Q: What does PBEsol ΔSCF on HSE06 geometries give for a Si atom (bonded to 1 H at 1.50 Å, 1 N at 1.75 Å and 2 Si at 2.33 to 2.35 Å; bonded to the added H; 1.3 Å into the Si from the interface) at a regular Si-Si bond with added H (charge -1; 1.2 Å into the Si from the interface) in a stack of nitrided SiO₂ on (001) silicon (remark: atoms' shifts narrowly missed their lab check; one small model of the interface; atoms move off their sites; the frozen core made Si's shifts 12% too large in test molecules)?
A: The EB(Si 2p, with defect) − EB(Si 2p, same atom without defect) is -0.42 eV, the Si 2p chemical shift due to initial-state effects, relative to the same atom in the defect-free system is -0.67 eV and the final-state relaxation contribution to the Si 2p BE shift vs. the same atom with no defect is 0.25 eV.

Q: What does HSE06-D3(BJ)//r2SCAN+rVV10 give for TiBr4 adsorbed on amorphous Si₃N₄, surface groups: 4.3 NH₂/nm² + 4.3 NH/nm² (slab cell with a surface area of 1.16 nm²) (remark: not checked against measurements; includes a surface proton's move; one patch of a glass that a learned potential made; the slab has a lower form)?
A: The adsorption energy for molecular (undissociated) adsorption, negative if favorable is -2.26 eV.